Simulation summary

| compound | symmetry | theory | result |
|---|---|---|---|
| BaCuScS3 | Cmcm | HSE06, with r2SCAN's spin-orbit correction | calculated bandgap of the photodiode absorber 1.80 eV |
| Ir3Sn7 | Im-3m, no. 229 | PBEsol | magnetic moment 0.00 μB per atom |
| SrZnPF | P4/nmm, no. 129 | HSE06 | calculated band gap Eg 1.72 eV |
| LiTiO2 | I41/amd, no. 141 | r2SCAN+rVV10 | bulk modulus B 179 GPa |